Calculated properties

[LDA + Landauer transport] Co at the Σ9 (221)[1-10] symmetric tilt grain boundary in fcc Rh, substitutional at Rh site, 4.62 solute atoms/nm² (remark: the same calculation in r2SCAN missed its lab check on pure metals' clean boundaries; the functionals differ widely on the added resistance; what a magnetic solute adds depends strongly on the functional; may not be converged): spin-up specific resistance = 0.791 fΩ m², specific resistance for spin-down electrons = 0.870 fΩ m²
[PBEsol + Landauer transport] CsCl-type RuAl bicrystal with Mn-for-Ru substitution at its Σ5 (210)[001] symmetric tilt boundary, segregant areal density 0.84 nm^-2 (remark: the same calculation in r2SCAN missed its lab check on pure metals' clean boundaries; what a magnetic solute adds depends strongly on the functional; may not be converged): spin-up specific resistance = 3.69 fΩ m², specific resistance for spin-down electrons = 3.74 fΩ m²